Computed values

crystal  symmetry  functional  result
FeNi3Rh  Cmcm  DFT-r2SCAN  Ni–Ni nearest-neighbor distance 2.45 Å; dNN(Fe–Ni) 2.47 Å; dNN(Fe–Rh) 2.54 Å
Mg11Cu4In9  Cmmm  DFT-r2SCAN  ħω_p 6.24 eV; RMS Fermi velocity 9.38 ×10⁵ m/s; ρ·λ 12.9 ×10⁻¹⁶ Ω m²; smallest intraband plasma frequency 5.01 eV; maximum plasma frequency 7.95 eV; ρλ product along the best axis 8.95 ×10⁻¹⁶ Ω m²
SrNiPuS3  Cmcm  DFT-r2SCAN  Ni quadrupolar coupling magnitude 10.0 MHz; highest Ni NQR frequency 5.32 MHz
Tl2HCl3  P-1  r2SCAN+rVV10 shifted to the HSE06 gap  principal refractive index at 589 nm (57° from a) 1.97; refractive index n at 47° from [010] (λ = 589 nm) 1.98; refractive index n at 43° from [010] (λ = 589 nm) 2.08
Ca3Ni2O6  I4/mmm  r2SCAN+U  magnetization M 0.00 μ_B/atom
TbNpPo4  Imm2  r2SCAN+rVV10  number of 6p electrons per polonium atom in filled states 4.3; centre of gravity of the occupied Po 6p states with respect to the Fermi energy -2.20 eV
Y6Al2ON  Fm-3m  DFT-r2SCAN  imaginary dielectric function ε2 (interband only) at 3 eV 8.8; imaginary dielectric function ε2 (interband only) at 5 eV 5.8
GdCo3B2  P6/mmm  DFT-r2SCAN  average Bader volume per Gd atom 14.7 Å3; average Bader volume per Co atom 11.2 Å3; average Bader volume per B atom 8.5 Å3
NbW2Si6  C222  DFT-r2SCAN  reflectance at a wavelength of 450 nm 51 %; reflectance at a wavelength of 550 nm 53 %; reflectance at a wavelength of 633 nm 52 %; reflectance at a wavelength of 650 nm 52 %
C18H14BrN3O2  P-1  r2SCAN+rVV10  energy spacing of the two uppermost valence bands 0.27 eV
Sr2Y3Te6  C2/m  r2SCAN+rVV10  V/N 34.7 Å³ per atom
K2PaPuO6  P4/mmm  r2SCAN+U  average Bader volume per K atom 18.5 Å3; average Bader volume per Pa atom 15.5 Å3; average Bader volume per Pu atom 14.7 Å3; average Bader volume per O atom 15.5 Å3
LaCoN3  C2/m  r2SCAN shifted to the HSE06 gap  principal refractive index at 589 nm (16° from a) 2.90; b-axis refractive index at 589 nm 2.90; refractive index n for 589 nm light polarised at 29° to the c axis 4.84
V2NiRh  P4/mmm  DFT-r2SCAN  number of 3d electrons per vanadium atom in filled states 3.9; centre of gravity of the occupied V 3d states with respect to the Fermi energy -1.88 eV; number of 3d electrons per nickel atom in filled states 8.8; centre of gravity of the occupied Ni 3d states with respect to the Fermi energy -2.25 eV; number of 4d electrons per rhodium atom in filled states 8.3; centre of gravity of the occupied Rh 4d states with respect to the Fermi energy -3.49 eV
MgPd5Au6  Cmmm  DFT-r2SCAN  average Bader charge of Mg 1.65 e; average Bader charge of Pd -0.03 e; average Bader charge of Au -0.25 e
La2NiAu3Sn4  P-4m2  DFT-r2SCAN  V/N 23.6 Å³ per atom